| crystal | functional | remark | segregation energy from the Mo lattice interior, most stable bulk site as reference (negative = stable segregation) [eV] |
|---|---|---|---|
| Ru diffusion along the symmetrical [1-10] tilt boundary (Σ = 3, (112) boundary plane) in body-centred cubic Mo | r²SCAN | this method missed its lab check | -0.43 |